DFT results

At the PBEsol level, Cu$_2$GeSe$_3$ (Cc) shows a mean Cu–neighbor distance (4 nearest neighbors) of 2.382 angstrom.